tetragonal VIr₄Fe₃ [I4/mmm]
functional: PET-OMat-S (machine-learned potential)
remark: not the ground state; doubtful: it relaxed to a cell whose proportions differ from the given one's by over 8%
lowest optical phonon at the zone centre (negative if imaginary): 87.84 cm⁻¹

MgCrCo2B4 [Pmmm]
functional: SevenNet-0 (machine-learned potential)
lowest optical phonon at the zone centre (negative if imaginary): 125.9 cm⁻¹

C9H5F3MoO3 [P1], at 2 GPa
functional: rVV10
lowest optical phonon at the zone centre (negative if imaginary): 54.96 cm⁻¹

TiZnIn2 [P4/mmm]
functional: WC
lowest optical phonon at the zone centre (negative if imaginary): 95.21 cm⁻¹

monoclinic ordered FePt₂Se₀.₅S₁.₅ [Cm]
functional: PET-OMat-S (machine-learned potential)
lowest optical phonon at the zone centre (negative if imaginary): -33.33 cm⁻¹

rhombohedral SbScO₃ [R3m]
functional: PBEsol
lowest optical phonon at the zone centre (negative if imaginary): 165.8 cm⁻¹
mean electronic relative permittivity: 4.872
onset of strong absorption (10 per μm): 3.624 eV
reflectance at 589 nm: 17.08 %
refractive index at 589 nm: 2.409
extinction coefficient at 589 nm: 0.000

MnFe4Pt3 [Pmm2]
functional: MACE-MPA-0 (machine-learned potential)
remark: not the ground state
lowest optical phonon at the zone centre (negative if imaginary): 47.33 cm⁻¹

triclinic C₁₄H₁₄N₄O₆ [P1̄], at a pressure of 3 GPa
functional: r2SCAN+D3(BJ)
lowest optical phonon at the zone centre (negative if imaginary): 52.79 cm⁻¹

tetragonal MgGeO₂ [I4mm]
functional: rev-vdW-DF2
remark: doubtful
lowest optical phonon at the zone centre (negative if imaginary): 118.3 cm⁻¹

orthorhombic CsMg₃ZnSbAs₂ [Pmm2]
functional: PET-OMat-S (machine-learned potential)
lowest optical phonon at the zone centre (negative if imaginary): 26.25 cm⁻¹

TiPo [P63/mmc]
functional: PET-MAD-S 1.6 (machine-learned potential)
lowest optical phonon at the zone centre (negative if imaginary): 69.44 cm⁻¹

rhombohedral In₄Al₃P₆Sb [R3m]
functional: PBEsol
lowest optical phonon at the zone centre (negative if imaginary): 31.17 cm⁻¹

rhombohedral tristrontium dibismuthide (Sr₃Bi₂) [R3̄c]
functional: PBEsol
lowest optical phonon at the zone centre (negative if imaginary): 44.55 cm⁻¹

orthorhombic InRu₂P [Cmcm]
functional: MACE-MPA-0 (machine-learned potential)
remark: doubtful: it relaxed to a cell whose proportions differ from the given one's by over 8%
lowest optical phonon at the zone centre (negative if imaginary): 80.72 cm⁻¹

tetragonal Ba₂ScTaO₆ [P4/mmm], -1.5% axial strain along [001] at fixed cross-section
functional: PBEsol
lowest optical phonon at the zone centre (negative if imaginary): -59.29 cm⁻¹

tetragonal LiNiGa₆ [P4/mmm]
functional: r²SCAN
lowest optical phonon at the zone centre (negative if imaginary): 54.79 cm⁻¹